Computed values

compound; space group; method; formation energy [eV per atom]
C6H11BrO2; No. 14; r2SCAN+rVV10; -0.37
Y2NiRhAl4 intermetallic; No. 38; DFT (r2SCAN); -0.78
Y2Ir3Si; P63/mmc; DFT (r2SCAN); -1.00
MgPtSn2 intermetallic; No. 11; DFT (r2SCAN); -0.41
La4GaSn3; Pmm2; DFT (r2SCAN); -0.87
zinc manganese oxide ZnMnO3; No. 62; r2SCAN+U; -1.73
yttrium niobium germanide YNb2Ge2; No. 139; DFT (r2SCAN); -0.69
Pd4PtCu3 intermetallic; No. 51; DFT (r2SCAN); -0.09
Co5Ni2Ga intermetallic; No. 38; DFT (r2SCAN); -0.04
magnesium chromium sulfide MgCr4S8; No. 160; DFT (r2SCAN); -0.98
Nd2Cu(SO4)2(TeO3)2; No. 2; r2SCAN+U; -2.07
yttrium gallium sulfide Y6Ga2S3; No. 12; DFT (r2SCAN); -1.47
C10H12N2O3S; No. 2; r2SCAN+rVV10; -0.25
Cs2K2OCl2; I4/mmm; r2SCAN+rVV10; -1.85
La3Mg5Ag2 intermetallic; No. 127; DFT (r2SCAN); -0.20
C7H4Cl2O; No. 14; r2SCAN+rVV10; -0.14